Calculated properties

When the ZnSi3C2N2 (001) surface in P-4m2 is calculated with DFT (r2SCAN) (remark: may be polar), the surface energy γ is 3.39 J/m2.
We ran r²SCAN+rVV10 on LiLu2CuSe4 in P2/m and found that its calculated bandgap is 1.37 eV.
When the LaFe3Pt2 (20-21) surface in P6/mmm is calculated with DFT (r2SCAN), the surface energy γ is 1.52 J/m2.
We ran r²SCAN+rVV10 on Ba3Cr4P4 in I4/mmm and found that its heat of formation is -0.82 eV/atom.
We ran the study of a defect (r²SCAN+rVV10, along one configuration coordinate) on indium on the tin site (In_{Sn}) in SnIrI5 in P2_1 (remark: relaxed again to a volume 8% smaller than its try's) and found that its room-temperature linewidth of the acceptor emission band is 0.16 eV.
We ran DFT (r2SCAN) on TiSn4Ge3O12 in R-3 and found that its bulk modulus B is 34 GPa.
We ran r²SCAN+rVV10 on BeCO3 in R-3 and found that its heat of formation is -2.02 eV/atom. As measured, BeCO3 (phase not stated) has a formation enthalpy of -1024 kJ/mol, or -2.123 eV/atom.
We ran G0W0@r²SCAN on NaTa(BO3)2 in R-3 and found that its calculated G0W0 band gap is 6.76 eV.
When the Na2MgNb4O8 (001) surface in P2/m is calculated with DFT (r2SCAN) (remark: may be polar), the surface energy γ is 1.95 J/m2.
When MgNb2O4 in Pnnm is calculated with a fit to the RPA's screening (on r²SCAN's bands), the screening wavenumber is 1.40 Å⁻¹.
When Tl2CdGeTe4 in I-42m is calculated with hybrid DFT (HSE06), the calculated bandgap is 0.72 eV.
When LaGdSiO5 in P2_1/c (site: Gd) is calculated with r²SCAN+U ΔSCF, the Ce³⁺ Stokes shift is 0.29 eV.